Calculations on CH₃CH₂C* → CH₃CHC* + H* on the Si-terminated TaSi₂(10-12) surface with harmonic transition-state theory on rev-vdW-DF2 (remark: this method missed its lab check on barriers) yield a log10 k_fwd (s⁻¹) at 200 °C of 6.4, a log10 k_fwd (s⁻¹) at 300 °C of 7.5, a log10 k_fwd (s⁻¹) at 400 °C of 8.3 and a log10(k_rev/s⁻¹) at 300 °C, per site at unit coverages of 7.2.
Calculations on the band of the O-H stretch of hydrogen-bonded OH bonded to two Al (the higher in wavenumber of 2 such; one mode per cell) at the reacting site after the step O-H* + Hf(MeCp)2Me(OMe) → O-Hf(MeCp)2(OMe)* + CH4 on hydroxylated α-Al₂O₃(0001) slab bearing 15.3 bridging OH per square nanometer of surface (in-plane cell area of 1.4 nm²) with GGA-PBEsol (remark: the product may have lower forms) yield an average length of the stretching bonds of 0.979 Å.
Calculations on a free-standing (111) film of 5 cation layers cut from brookite (Pbca) TiO2 (indexed on a 9.2 × 5.4 × 5.1 Å cell, bare) with r2SCAN+rVV10 (remark: this method missed its lab check) yield a surface relaxation of the metal-layer spacing d_1,2 compared with the bulk crystal (first layer outermost, mean of both surfaces) of -0.4 % and a surface relaxation of the metal-layer spacing d_2,3 compared with the bulk crystal (first layer outermost, mean of both surfaces) of 0.3 %.
With GGA-PBEsol, we obtain for the band of the symmetric As-H stretch of AsH2 bonded to Ge (one mode per cell) at the reacting site after the step AsH3(g) → AsH2* + H* (at the two atoms of one dimer (bare Ge and bare Ge)) on Si(001)-2×1 with all other surface sites capped by H (in-plane cell area of 2.4 nm²) (remark: not checked against measurements; the product may have lower forms) an infrared band strength per cell for out-of-plane polarisation of 0.2 km/mol.
Calculations on an Al vacancy in the (210) surface of fcc Al (surface reconstruction not considered) with r²SCAN (remark: not checked against measurements; this ideal face wouldn't be stable in equilibrium) yield a Vineyard pre-exponential factor of the jump rate along [001] of 35 THz and an absolute value of the imaginary vibrational frequency at the transition state, along [001] of 1.9 THz.
Calculations on free-standing 2H-MoTe₂ monolayer with an adsorbed Sn atom with rev-vdW-DF2 (remark: its spin or shape changed in this method; such values missed their lab check) yield an ε(-/0) − Ev of 1.33 eV, an Ec − ε(-/0) of -0.22 eV and an ε(0/-1) − E_vac of -3.75 eV.
With transition-state theory on optB88-vdW//r2SCAN+rVV10, we obtain for the reaction MoO2(acac)2 → C10H13MoO6* + H* (by C-H scission; MoO2(acac)2 = bis(acetylacetonato)dioxomolybdenum) at a full inhibitor layer of butanethiol (bound by BuSH → C4H9S* + ½ H2; 5.9 per nm²), less one molecule per cell, on bare Mo(110) (1.54 nm² cell, gas at 10 Pa) (remark: not checked against measurements; an unconfirmed saddle; with estimated vibrations) an Ea(from adsorbed state, 250 °C) in the Arrhenius rate law of 1.39 eV, a log10(k/s⁻¹) from the adsorbed state at 250 °C of -3.9 and a log10 of the reaction probability per surface collision at 250 °C of -14.0.
Calculations on the reaction Si-N + CH3OH → Si-OCH3 + H-N of one molecule with one Si-N bond in hydrogenated a-SiCN containing 39 atom % H (Si₃₆N₂₂C₂₈H₅₄ supercell) (single site selected for low TS energy: bond length 1.77 Å, attacked Si bound to 2 N and 2 C, leaving N bound to 1 H and 2 Si at 116° and 118° to the breaking bond) with PBE0-D3(BJ) on r2SCAN+rVV10 geometries (remark: the glass is a bond-switching model) yield a calculated zone-centre energy gap of the cell prior to the molecule's arrival of 5.49 eV and a calculated band gap Eg of the simulation cell (Γ point, pre-reactive complex) of 5.62 eV.
With PBE0-D3(BJ)//ωB97X-D3(BJ), we obtain for MoF₆ + AlCl₃ → MoClF₅ + AlCl₂F (gas-phase ligand exchange) (remark: not checked against measurements) a 298 K reaction enthalpy of 4.6 kJ mol⁻¹.
Calculations on a C atom (bonded to 3 H and N; one of 8 alike) of intact adsorbed Sn(NMe2)4 on bare Rh(111) (coverage 1.01 per nm²) with r2SCAN on r2SCAN+rVV10 geometries (remark: partly dissociated, with a bond stretched by over 18%; at best metastable, as a reacted form is lower) yield a Bader charge on C in the ground state of 0.43 e and a full span of initial-state C 1s XPS shifts within the set of like atoms (highest − lowest) of 0.52 eV.
Calculations on the gas-phase dissociation CoCl(NH2) → Co(NH2) + Cl with CCSD(T)//ωB97X-D3(BJ) (remark: not checked against measurements) yield a ΔE_diss(0 K) of 4.60 eV.
With a collision-limit estimate on ωB97M-V//PBE0-D3(BJ), we obtain for the gas-phase reaction AlMe2Cl(SMe2) → AlMe2Cl + Me2S (remark: not checked against measurements) a log10 of an upper bound on the high-pressure rate constant in s⁻¹ at 200 °C of 9.0, a log10 of an upper bound on the high-pressure rate constant in s⁻¹ at 300 °C of 10.6 and a log10 of an upper bound on the high-pressure rate constant in s⁻¹ at 400 °C of 11.7.
Calculations on O incorporated on the N sublattice (O_N) in wurtzite AlN (space group P6₃mc) (defect charge +1, conc. 1E20 cm-3, w/o free-carrier scattering, directional avg.) with r2SCAN + T-matrix and Boltzmann transport (remark: this method missed its lab check on dopants that give free carriers; the defect's scattering is probably a little low) yield a lattice thermal conductivity at 300 K with defect scattering from force-constant changes only of 300 W m⁻¹ K⁻¹.
With transition-state theory on rev-vdW-DF2//r2SCAN+rVV10, we obtain for the reaction O-H* + Si(OH)(OtBu)3 → O-Si(OH)(OtBu)2* + tBuOH (Si(OH)(OtBu)3 = tris(tert-butoxy)(hydroxy)silane) on non-crystalline SiO₂ with 4.1 surface OH groups per square nanometer (cell footprint 1.45 nm², gas pressure set to 10 Pa) (remark: this method missed its lab check on sticking probabilities; one patch of a glass that a learned potential made; the slab has a lower form; with estimated vibrations) a log10(k/s⁻¹) from the adsorbed state at 250 °C of -1.8.
Calculations on an In atom (neighbours O at 2.05, 2.14, 2.29 and 2.41 Å; nearest metal Ga at 3.03 Å; 2.38 Å from the defect) with the most spin in its sphere at an O vacancy holding one H (charge 0; as H on metal; the missing O was bonded to 2 In, 1 Ga and 1 Zn; nearest metals In at 1.6 Å, Ga at 2.3 Å, Zn at 2.3 Å, In at 2.4 Å and Ga at 3.4 Å) in amorphous InGaZnO4 (cooled at 3 K/ps) with LAK on r2SCAN geometries (remark: a learned potential made the glass; it may ionize in a larger cell; this form is never the stable one in HSE06) yield a s-orbital spin population in the atom's PAW sphere of 0.237 electrons, a p-orbital spin population in the atom's PAW sphere of 0.115 electrons and a d-projected spin population within the atomic PAW sphere of -0.011 electrons.
Calculations on a Zn atom (bonded to 4 O; 3.91 Å from the defect) at an O vacancy (charge 0; the missing O was bonded to 1 In, 2 Ga and 1 Zn; nearest metals Ga at 1.5 Å, In at 1.9 Å, Zn at 2.0 Å, Ga at 2.4 Å and In at 3.2 Å) in amorphous InGaZnO_x (In/Ga/Zn molar ratio 2/1/3) with r²SCAN (remark: not checked against measurements; a learned potential made the glass; with the core hole its sign may differ) yield a ΔEB(Zn 1s, initial state) with respect to the pristine-film Zn average of 0.19 eV and a ΔEB(Zn 1s, initial state) with respect to the same site in the defect-free cell of -0.13 eV.
With ωB97X-D3(BJ), we obtain for an intermediate of the gas-phase silylation Pt(MeCp)(CH3)3 + SiH2Cl2 → Pt(SiHCl2)(MeCp)(CH3)2 + CH4 (singlet, of the bonds the reaction breaks or makes it has only Pt-C (old) and Pt-Si (new)) an entropy relative to the separated reactants at 298 K and 1 bar of -193.7 J/(mol K), a platinum–hydrogen interatomic distance for the additional bond joining the reactants of 1.54 Å, a Mayer bond order (MBO) of the additional Pt–H bond linking the reactants of 0.74, a carbon–silicon interatomic distance for the additional bond joining the reactants of 2.13 Å, a Mayer bond order (MBO) of the additional C–Si bond linking the reactants of 0.66 and a sum of Hirshfeld charges on the atoms of the first reactant of 0.09 e.
With PBE0-D3(BJ)//ωB97X-D3(BJ), we obtain for the product complex of the gas-phase abstraction WOCl4 + CH3 → WOCl3 + CH3Cl (doublet) (remark: not checked against measurements; strong spin-orbit coupling is left out) a relative enthalpy at 298 K (vs. separated reactants) of -117.9 kJ mol⁻¹.
With ωB97M-V//ωB97X-D3(BJ), we obtain for O⁻ formation from gaseous RhO(OH)₂ by electron-induced ion-pair dissociation, leaving Rh(OH)₂⁺ (remark: not checked against measurements; unsure, as CCSD(T) disagrees; a ground state's spin is unsure) a thermodynamic threshold energy at 0 K of 11.18 eV.
Calculations on Zr-substituted anatase TiO₂ (1 Zr on Ti sites per 8 formula units) ((101) film at +2% biaxial strain, space group P1, the ideal anatase cell's axes, single domain at 0 K and fixed strain) with r2SCAN+rVV10 with PBEsol's Born charges and ε∞ (remark: this method missed its lab check; the cell is polar, so this may be a frozen ferroelectric's response; r2SCAN+rVV10 missed a lab check of how strain shifts anatase's soft mode) yield a field-induced polarization perpendicular to the film at 1 MV/cm, for the softer field polarity of 4.76 μC/cm2 and an out-of-plane energy storage density at 1 MV/cm (softer polarity) of 2.36 J/cm³.
Calculations on the 180° polarization domain wall on (11-20) in wurtzite-structure Al₀.₉₁₇Sc₀.₀₄₂Y₀.₀₄₂N (armchair IDB, one random alloy configuration, 240 sites) with r2SCAN+rVV10 yield an average aluminum bond length within a domain of 1.898 Å, an average scandium bond length within a domain of 2.054 Å, an average yttrium bond length within a domain of 2.186 Å, a mean Al bond length at the domain wall of 1.891 Å, a mean Sc bond length at the domain wall of 2.047 Å and a mean Y bond length at the domain wall of 2.224 Å.
With rev-vdW-DF2, we obtain for solid Co(C10H20N3S2)3 (C10H20N3S2 has SMILES CCN(CC)C(=S)N=C([S-])N(CC)CC) (crystalline molecular solid, P21/c symmetry, primitive-cell Z = 4) a density of 1.378 g/cm³ and a cell edge length parallel to the unique axis of 42.632 Å.
Calculations on SiHBr₂* → SiHBr* + Br* on the Si-terminated NbSi₂(10-12) surface with harmonic transition-state theory on rev-vdW-DF2 (remark: this method missed its lab check on barriers; no saddle, as the path falls straight to the products) yield a log10 k_fwd (s⁻¹) at 200 °C of 12.9, a log10 k_fwd (s⁻¹) at 300 °C of 12.8, a log10 k_fwd (s⁻¹) at 400 °C of 12.7 and a log10(k_rev/s⁻¹) at 300 °C, per site at unit coverages of 5.8.
Calculations on Zn incorporated on the Si sublattice (Zn_Si) in sinoite (Si₂ON₂) with r2SCAN with HSE06 band edges + a polaron self-interaction correction (remark: an unsure finite-size correction) yield a ZPL energy for electron capture by the -1 charge state of 4.05 eV, a reorganisation energy λ for electron capture by a centre of charge -1 of 0.87 eV, a mean phonon energy Eph for capture of an electron by the -1 charge state of 99 meV, a lower limit of the Huang-Rhys parameter for electron capture at q = -1 of 8.8, a classical energy barrier to non-radiative electron capture by the defect in charge state -1 of 2.89 eV and a full width at half maximum of the emission band at 300 K for electron capture at charge -1 of 0.71 eV.
Calculations on the Ga self-interstitial (Gaᵢ) in cubic GaP (charge +2, spin 1/2, about Td symmetry, nucleus: Ga with 4 P at 2.33 to 2.47 Å and 1 Ga at 2.87 Å, 2.87 Å from the atom with the most spin, mean of 6 alike) with r2SCAN on HSE06 geometries yield a ∫(ρ↑ − ρ↓) dV over the atom's Voronoi cell of 0.017 electrons.
Calculations on planar-constrained hexagonal h-GaN with 25% of the cations replaced by Mg and 25% by Ti (unstressed, disorder represented by a single Ga₂₄Mg₁₂Ti₁₂N₄₈ quasirandom cell) with r2SCAN+rVV10 (remark: not checked against measurements) yield an a-axis lattice constant of 3.421 Å and a c-axis lattice parameter of 4.422 Å.
With r²SCAN, we obtain for the S interstitial (Sᵢ) in CuAl₂ (space group I4/mcm) (S absorbed from S₂ gas into its preferred site, coordinated to 4 Al) (remark: not checked against measurements) a dissolution energy neglecting zero-point vibrations of -0.21 eV and a solution energy E_sol including zero-point energy of -0.18 eV.
Calculations on the aqueous equilibrium [Fe(NH3)2(H2O)4]³⁺ ⇌ [Fe(NH3)2(OH)(H2O)3]²⁺ + H⁺ with r2SCAN-D4/SMD//B3LYP-D4 with no outer waters and a literature proton hydration energy (remark: the same calculation in ωB97M-V/SMD missed its lab check; the method's mean absolute error on like measurements is 4.0 log units) yield a pKa value at 25 °C of -6.8.
With transition-state theory on r2SCAN+rVV10, we obtain for the reaction SiMe3(NHSiMe3) → hmds* + H* (by N-H scission; SiMe3(NHSiMe3) = hexamethyldisilazane) on bare copper(111) (cell footprint 0.88 nm², gas pressure set to 10 Pa) (remark: this method missed its lab check on sticking probabilities; assumes that the H is carried off; crowded by its periodic images; with estimated vibrations) a base-10 logarithm of the per-site net rate in s⁻¹ at 150 °C, assuming no competing reactions of -10.1, a base-10 logarithm of the per-site net rate in s⁻¹ at 250 °C, assuming no competing reactions of -8.3, a base-10 logarithm of the per-site net rate in s⁻¹ at 350 °C, assuming no competing reactions of -7.1 and a base-10 logarithm of the per-site net rate in s⁻¹ at 450 °C, assuming no competing reactions of -6.1.
Calculations on Mn incorporated on the In sublattice (Mn_In) in cubic InP (space group F-43m) with DD-RSH-CAM yield a nearest-neighbour distance dNN of Mn (neighbour: P), charge 0 of 2.48 Å, an off-center distance of the Mn dopant, charge state 0 of 0.04 Å, a nearest-neighbour distance dNN of Mn (neighbour: P), charge -1 of 2.49 Å and an off-center distance of the Mn dopant, charge state -1 of 0.05 Å.
With rev-vdW-DF2//r2SCAN+rVV10, we obtain for ethanoic acid adsorbed on the clean (10-10) face of GaN (coverage 1.01 per nm², reacted: split into C2H3O2 (on Ga) and H (on N), 1 O-H bond opened) (remark: not checked against measurements; other products may be lower) an E_ads for reactive adsorption from the gas phase (negative if exothermic) of -3.30 eV.
With PBE0-D3(BJ)//ωB97X-D3(BJ), we obtain for the gas-phase dissociation HfCl2(OiPr) → HfCl(OiPr) + Cl (remark: not checked against measurements; the spin-orbit correction may lower a closed shell slightly too much) a ΔE_diss(0 K) of 5.27 eV.